Calculated properties

Task: estimate the r2SCAN with HSE06 band edges + a polaron self-interaction correction result for the Na_B defect in c-BN.
Answer: ZPL of the conduction-band-to-defect transition (initial charge state -1) 2.94 eV, relaxation energy for electron capture in charge state -1 0.63 eV, avg. phonon energy (e⁻ capture at q = -1) 129 meV, lower bound on the HR factor for electron capture at charge -1 4.8, classical barrier for nonradiative electron capture in the -1 charge state 2.13 eV and full width at half maximum of the emission band at 300 K for electron capture at charge -1 0.67 eV

Task: estimate the r2SCAN with HSE06 band edges result for Ba on Si's site in 3C-SiC (space group F-43m).
Answer: ZPL of the conduction-band-to-defect transition (initial charge state +2) 1.25 eV, relaxation energy for electron capture in charge state +2 0.41 eV, avg. phonon energy (e⁻ capture at q = +2) 67 meV, lower bound on the HR factor for electron capture at charge +2 6.1, classical barrier for nonradiative electron capture in the +2 charge state 0.43 eV and full width at half maximum of the emission band at 300 K for electron capture at charge +2 0.42 eV